Calculated properties

Co5Al (space group Cmmm, No. 65) / DFT (PBEsol) / spin-resolved e-ph coupling parameter λ (minority spin) 0.99 / spin-resolved λtr for the minority channel 1.08